DFT results

Formula, Space group, Functional, Mass per unit volume [g/cc], Average nearest-neighbour interatomic distance [Å], Lattice parameter along the a axis [Å], Cell parameter along the c axis [Å], Mean interatomic distance between tungsten and its 2 nearest neighbouring atoms [Å]
W8Sn, I4/mmm, r²SCAN, 17.90, 2.718, 9.599, 3.201, 2.703